Computed values

Task: estimate the OFR2 result for MoSc2B6 (space group No. 191).
Answer: volume per atom 9.3 Å^3/atom

Task: estimate the PBEsol result for Zn4BeS4Te (space group No. 160).
Answer: formation energy per atom -0.70 eV atom⁻¹

Q: What does PBEsol give for K2HgSnSe4 (space group I-42m) (+1.5% biaxial strain in the (001) plane) (remark: without LO-TO splitting)?
A: The top zone-centre optical mode is 231 1/cm.

Task: estimate the HSEsol result for Pd2AuAgSr2Si4 (space group No. 21).
Answer: volume per atom 18.7 Å^3/atom

Task: estimate the r²SCAN result for Al4Ga3ZnFe4 (space group No. 44).
Answer: formation energy per atom -0.06 eV atom⁻¹

Task: estimate the HSE06 result for ordered Sn0.5Ge0.5O2 (space group No. 65) (+3% equibiaxial strain in (001), other strain components zero).
Answer: calculated bandgap energy 2.32 eV

Task: estimate the SCAN result for phase III potassium nitrate.
Answer: harmonic mean of the directional hole effective masses 3.358 mₑ

Task: estimate the r²SCAN result for Mg5S4Te (space group I-4m2) (-1% biaxial strain in the (001) plane).
Answer: strain along the (001) plane normal 1.481 %

Task: estimate the r²SCAN result for Sc2C (discandium carbide) (space group No. 166).
Answer: formation energy per atom -0.64 eV atom⁻¹

Q: What does MACE-MPA-0 (machine-learned potential) give for NiRh2ScB (space group No. 123) (under biaxial strain of -3% in the (110) plane)?
A: The total energy per atom referenced to zero strain is 19.72 meV per atom and the average in-plane normal stress (+ tensile, − compressive) is -8.004 GPa.

Q: What does PBEsol give for PbNiZr2 (space group No. 11)?
A: The formation energy per atom is -0.29 eV atom⁻¹.

Task: estimate the HSE06 result for NbSi2 (niobium disilicide) (space group No. 63) (+2.4% equibiaxial strain in (001), other strain components zero).
Answer: lowest zone-center optical phonon frequency (negative if imaginary) 91.20 1/cm